First-principles data

Crystal & Space group & Method & Theoretical density [g cm⁻³] & Formation energy ΔE$_{cp}$ relative to the most competing phases [meV atom⁻¹] & Cohesive energy (E$_{coh}$) [eV per atom] \\
\hline
BaReAsO7 & P21 & r²SCAN & 5.37 & 20 & 5.29 \\